Simulation summary

Compound; Case; Theory; Remark; E_m at +2% biaxial (001) in-plane strain, most favourable orientation [eV]
GaSb-I; Fᵢ diffusion, path: the lowest for long-range travel, charge -1; DFT (r2SCAN); "it may have changed its form; not checked against measurements"; 0.577